Simulation summary

double perovskite Ba2YBiO6; DD-r2SCANH with spin-orbit coupling; Eg^dir − Eg (DD-r2SCANH): 0.02 eV
LiRhS2 in P-3m1; DD-r2SCANH with spin-orbit coupling; Eg^dir − Eg (DD-r2SCANH): 0.23 eV
K2H4Si3B2O12 in Fdd2; DD-r2SCANH; Eg^dir − Eg (DD-r2SCANH): 0.00 eV
Rb2CuTaS4 in C2; DD-r2SCANH with spin-orbit coupling; Eg^dir − Eg (DD-r2SCANH): 0.21 eV
Sr2(HSO4)2(SO4) in C2/c; DD-r2SCANH with spin-orbit coupling; Eg^dir − Eg (DD-r2SCANH): 0.10 eV
CaBe(CO3)2 in C2; DD-r2SCANH; Eg^dir − Eg (DD-r2SCANH): 0.09 eV
Cu3ScS3 in R-3; DD-r2SCANH with spin-orbit coupling; Eg^dir − Eg (DD-r2SCANH): 0.18 eV
ReO3-type tungstia; DD-r2SCANH with spin-orbit coupling; Eg^dir − Eg (DD-r2SCANH): 1.01 eV
CsGeCl3 in Cmc21; DD-r2SCANH with spin-orbit coupling; Eg^dir − Eg (DD-r2SCANH): 0.07 eV
cubic rubidium perchlorate in F-43m; DD-r2SCANH with spin-orbit coupling; Eg^dir − Eg (DD-r2SCANH): 0.00 eV
SrGe2O5 in P-1; DD-r2SCANH with spin-orbit coupling; Eg^dir − Eg (DD-r2SCANH): 0.05 eV
LiBF4 (lithium borofluoride) in Cmcm; DD-r2SCANH; Eg^dir − Eg (DD-r2SCANH): 0.05 eV